Formula; Space group; System; Functional; Remark; Result
hafnium vanadium silicide (HfVSi); P4/nmm, tetragonal; Zr substitutional on Hf (Zr_Hf), doped with 25% zirconium; rev-vdW-DF2; -; average DOS within approximately ±0.4 eV of the Fermi level 0.501 states/eV per atom
GeSb2Te4; R-3m, rhombohedral; neutral Te vacancy defect (v_Te) (next to 3 Ge and 3 Te), calculated in a cell of 28 atoms; GGA-PBEsol; -; average DOS within approximately ±0.4 eV of the Fermi level 0.524 states/eV per atom
vanadium niobium carbide (VNbC2); P-6, hexagonal; -; revTPSS; -; average DOS within approximately ±0.4 eV of the Fermi level 0.503 states/eV per atom
CdI2-type FeI2; -; neutral H in an interstitial position (H_i), calculated in a cell of 24 atoms; r²SCAN+rVV10; -; "average DOS within approximately ±0.4 eV of the Fermi level 0.255 states/eV per atom; degree of spin polarisation around E_F -8.74 %; total magnetic moment per cell 0.672 μB; largest atomic spin magnetic moment 3.482 μB"
intermetallic Y5Ir3; P4/ncc, tetragonal; Sc substitutional on Y (Sc_Y) (10-fold site), site fraction 1/20; r2SCAN meta-GGA; -; average DOS within approximately ±0.4 eV of the Fermi level 0.635 states/eV per atom
intermetallic BaIn4; I4/mmm, tetragonal; neutral Ba vacancy defect (v_Ba), calculated in a cell of 25 atoms; GGA-PBEsol; -; average DOS within approximately ±0.4 eV of the Fermi level 0.331 states/eV per atom
ordered Hf0.5Ti0.5SeTe; P3m1, trigonal; neutral Hf antisite on the Ti site (Hf_Ti), calculated in a cell of 24 atoms; r²SCAN+D3(BJ); -; average DOS within approximately ±0.4 eV of the Fermi level 0.220 states/eV per atom
iron palladium silicide (FePdSi4); R-3m, rhombohedral; neutral Si vacancy defect (v_Si) (7-fold site), calculated in a cell of 24 atoms; WC; -; average DOS within approximately ±0.4 eV of the Fermi level 0.465 states/eV per atom
PbSi5Ge6; P3m1, trigonal; As substitutional on Ge (As_Ge) (site 2 of 6), site fraction 1/18; LAK; doubtful; average DOS within approximately ±0.4 eV of the Fermi level 0.190 states/eV per atom
InGaTe2; P4/mmm; neutral Ga-on-Te antisite (next to 4 Ga and 2 In), 32-atom cell; r2SCAN meta-GGA; -; average DOS within approximately ±0.4 eV of the Fermi level 0.351 states/eV per atom
intermetallic Ti2CoAl3; Pmm2, orthorhombic; Ga substitutional on Al (Ga_Al) (site 5 of 6), doped with 8.33% gallium; GGA-PBEsol; -; "average DOS within approximately ±0.4 eV of the Fermi level 0.797 states/eV per atom; degree of spin polarisation around E_F -0.08 %"
intermetallic Fe5Co2Pt2Ni; P2/m, monoclinic; -; GGA-PBE; -; "average DOS within approximately ±0.4 eV of the Fermi level 0.845 states/eV per atom; degree of spin polarisation around E_F -41.95 %; largest atomic spin magnetic moment 2.706 μB"
indium telluride (In4Te3); R-3m, rhombohedral; neutral N in an interstitial position (N_i), calculated in a cell of 28 atoms; GGA-PBEsol; -; average DOS within approximately ±0.4 eV of the Fermi level 0.397 states/eV per atom
Hf3SSe2Te3; P3m1; neutral Se-on-S antisite, 36-atom cell; r²SCAN+D3(BJ); -; average DOS within approximately ±0.4 eV of the Fermi level 0.167 states/eV per atom
yttrium bismuth oxide (Y2BiO2); I4/mmm, tetragonal; F substitutional on O (F_O), biaxially strained by -0.75% in the ordered crystal's own (001) plane, 1 out of 10; r2SCAN meta-GGA; -; average DOS within approximately ±0.4 eV of the Fermi level 0.112 states/eV per atom
Ga4Al2N3As3; P3m1, trigonal; -; GGA-PBEsol; -; average DOS within approximately ±0.4 eV of the Fermi level 0.093 states/eV per atom